Calculated properties

bare Mo(110), surface Mo atom (bonded to 10 Mo, and to Al of the adsorbate; 0.1 Å above the adsorbate-free surface's top heavy atom; one of 2 alike) beside intact adsorbed AlMe2Cl, coverage 0.89 per nm² | r2SCAN on r2SCAN+rVV10 geometries (remark: at best metastable, as a reacted form is lower) | ground-state Bader charge of Mo: 0.02 e | Bader charge on core-ionised Mo, counting the hole's positive charge: -0.43 e